Calculated properties

We ran DFT-LDA on SrCaSn (space group Pnma) and found that its calculated band gap is 0.2 eV. We ran r2SCAN meta-GGA on BaPdZn2Si (space group I4mm) (+1.5% [110]/[001] shear strain) and found that its calculated band gap is 0.0 eV.